Cu2ZnSiTe4 in Pmn21
functional: HSE06+D3
theoretical smallest direct band-gap energy E_g,dir: 1.38 eV
volumetric mass density: 5.95 g/cm³
energy above the lowest-energy combination of other phases: -6 meV atom⁻¹
experiment: Cu2ZnSiTe4 (tetragonal): density = 5.795 g/cm³ (from X-ray cell); Cu2ZnSiTe4 (tetragonal, I-42m): band gap = 1.47 eV

ScSn2 in No. 141
functional: DFT (r2SCAN)
ΔH_f: -0.5 eV/atom

MgSiSbP in No. 24
functional: Boltzmann equation in r²SCAN
ratio of coherence conductivity κ_c to total lattice thermal conductivity κ_L at room temperature (BTE with the r2SCAN functional): 0.94 %
highest-to-lowest directional ratio of lattice thermal conductivity κ_l at room temperature obtained by solving the BTE with r2SCAN force constants: 1.27
smallest principal value of the lattice thermal conductivity tensor at room temperature from the Boltzmann transport equation with r²SCAN: 8.75 W m-1 K-1
r2SCAN Boltzmann-equation mean phonon linewidth relative to frequency at room temperature: 0.81 %
r2SCAN direction-averaged lattice thermal conductivity κ_L at room temperature: 9.88 W m-1 K-1

NaPbF3 in No. 33
functional: DFT (r2SCAN)
net magnetic moment μ: 0.0 μB per atom